Computed values

| compound | space group | case | method | result |
|---|---|---|---|---|
| Th4As3PTe4 | I-42m | - | DFT (r2SCAN) | density of states within about 0.4 eV of the Fermi level 0.246 states/eV per atom; shear modulus (Hill average) 37.67 GPa; Young's modulus (Hill average) 97.28 GPa; Poisson's ratio (Hill average) 0.291; longitudinal speed of sound in a polycrystal 3.867 km/s; transverse speed of sound in a polycrystal 2.099 km/s |
| MnFeNi6 | Fm-3m | substitutional Co impurity at the Ni site (CoNi), 1 in 24 | DFT (PBEsol) | density of states within about 0.4 eV of the Fermi level 0.877 states/eV per atom; spin polarisation near the Fermi level -21.03 %; net spin moment of the cell 39.8 μB; largest spin moment on one atom 3.055 μB |
| Ba2LaCu2TaO8 | P4/mmm | In substituting for Cu, 1 in 4 | LAK | density of states within about 0.4 eV of the Fermi level 0.104 states/eV per atom |
| AlCu | P4/mmm | - | PBE+D3 | density of states within about 0.4 eV of the Fermi level 0.307 states/eV per atom |